{"formula": "the reaction (CH3)3CNH2* → CH3C(CH2)(CH3)NH2* + H* on Ru(0001) precovered with 4.9 C2H5 per nm²", "case": "1.02 nm² cell", "xc": "harmonic transition-state theory on r2SCAN+rVV10//rev-vdW-DF2", "remark": "the same calculation in rev-vdW-DF2 missed its lab check on clean surfaces' barriers; the layer has a lower arrangement that the search missed; the layer rearranges into a higher form than its reference, and a lower one may exist; the search may have missed a lower arrangement of the layer; any barrier to entering the layer is left out; may be too fast, as any rise to the separated fragments isn't counted", "log₁₀ of the reaction probability per gas-surface collision at 300 °C, without blocking by the layer": -5.4}